Computed values

Mo3GaSe3 (P63/m) by PBEsol+DMFT → largest lasting moment of a d shell in the paramagnet 0.000 μB, largest instantaneous moment of a d shell 1.713 μB
Zr3Co2Zn (P4/mmm), neutral Co-on-Zr antisite (next to 8 Co and 6 Zr), 24-atom simulation cell by PBEsol+DMFT → largest lasting moment of a d shell in the paramagnet 1.456 μB, largest instantaneous moment of a d shell 1.833 μB
BaY2NiO5(100) slab (Immm), 5.6 Å thick layer by PBEsol+DMFT (remark: not the ground state) → largest lasting moment of a d shell in the paramagnet 1.891 μB, largest instantaneous moment of a d shell 1.923 μB
KMnCO3F (P-6c2), Cr substituting for Mn, 1 in 6 by PBEsol+DMFT (remark: not the ground state) → largest lasting moment of a d shell in the paramagnet 4.881 μB, largest instantaneous moment of a d shell 4.893 μB
FeNi2 (P-3m1) by PBEsol+DMFT → largest lasting moment of a d shell in the paramagnet 1.893 μB, largest instantaneous moment of a d shell 2.413 μB
CuFeSb (R3m), Zn-for-Cu substitution (8-fold site), substituted fraction x = 1/8 by PBEsol+DMFT → largest lasting moment of a d shell in the paramagnet 2.426 μB, largest instantaneous moment of a d shell 2.653 μB
ordered CoAs0.25Sb0.75 (Pmm2), P-for-As substitution, substituted fraction x = 1/4 by PBEsol+DMFT → largest lasting moment of a d shell in the paramagnet 0.161 μB, largest instantaneous moment of a d shell 1.374 μB
MnCo2Ge (I4/mmm) by PBEsol+DMFT → largest lasting moment of a d shell in the paramagnet 3.392 μB, largest instantaneous moment of a d shell 3.574 μB